compound	method	remark	thermodynamic threshold energy at 0 K [eV]
the gas-phase dissociative ionization e⁻ + SnF4(OMe2) → SnF3(OMe2)⁺ + F + 2 e⁻	r2SCAN-D4//ωB97X-D3(BJ)	not checked against measurements	12.52
gas-phase DI channel e⁻ + MgF(OH) → 2e⁻ + Mg(OH)⁺ + F	PBE0-D3(BJ)//ωB97X-D3(BJ)	not checked against measurements	13.33
dissociative electron capture by gaseous SnH2(PH3) to give SnH(PH3) + H⁻	PBE0-D3(BJ)//ωB97X-D3(BJ)	not checked against measurements	1.98
the gas-phase dissociative ionization e⁻ + SnMe2I2 → SnMe2I + I⁺ + 2 e⁻	B2GP-PLYP-D3(BJ)//ωB97X-D3(BJ)	not checked against measurements	13.12
the gas-phase dissociative ionization e⁻ + FeCl(CO) → FeCl⁺ + CO + 2 e⁻	ωB97M-V//ωB97X-D3(BJ)	not checked against measurements	9.37
the gas-phase dissociative ionization e⁻ + BrO2 → BrO + O⁺ + 2 e⁻	PBE0-D3(BJ)//ωB97X-D3(BJ)	not checked against measurements	15.88
I⁻ + CClBrI⁺ ion-pair channel of gas-phase CClBrI2 under electron impact	r2SCAN-D4//ωB97X-D3(BJ)	not checked against measurements	6.11
dissociative electron capture by gaseous CrOCl4 to give CrOCl3 + Cl⁻	PBE0-D3(BJ)//ωB97X-D3(BJ)	not checked against measurements	-2.82
gas-phase dissociative ionization e⁻ + GaMe2(NHtBu) → GaMe2 + NHtBu⁺ (rearranged) + 2 e⁻	B2GP-PLYP-D3(BJ)//ωB97X-D3(BJ)	not checked against measurements	8.68
dissociative electron capture by gaseous Si2Cl6 to give Si(SiCl3)Cl2 + Cl⁻	PBE0-D3(BJ)//ωB97X-D3(BJ)	not checked against measurements	0.97
gas-phase DI channel e⁻ + AlCl(PH3) → 2e⁻ + Al(PH3)⁺ + Cl	r2SCAN-D4//ωB97X-D3(BJ)	not checked against measurements	10.48
the gas-phase dissociative ionization e⁻ + GaCl(PH3) → GaCl⁺ + PH3 + 2 e⁻	r2SCAN-D4//ωB97X-D3(BJ)	not checked against measurements	9.99
H⁺ + Pd + 2e⁻ channel in the electron ionization of gas-phase PdH	CCSD(T)//ωB97X-D3(BJ)	not checked against measurements	15.94
gas-phase dissociative ionization e⁻ + GeH3(OtBu) → GeH2(OtBu) + H⁺ + 2 e⁻	PBE0-D3(BJ)//ωB97X-D3(BJ)	not checked against measurements	16.98
dissociative ionization of gaseous MnH(CO)2 into Mn(CO)2 + H⁺ + 2 e⁻ by electron impact	r2SCAN-D4//ωB97X-D3(BJ)	not checked against measurements; a ground state's spin is unsure	15.55
gas-phase dissociative ionization e⁻ + GaH(NMe2)2 → GaH(NMe2) + NMe2⁺ + 2 e⁻	PBE0-D3(BJ)//ωB97X-D3(BJ)	not checked against measurements; a ground state's spin is unsure; the ion is taken intact, though it has a lower isomer	11.73